SrAu2Te2 (I4/mmm) was studied in revTPSS (remark: doubtful: it includes the strain energy of another functional's geometry), where its formation energy equals -0.52 eV per atom.
Zr4AuIn3 (P4/mmm) was studied in vdW-DF2, where its formation energy equals -0.23 eV per atom.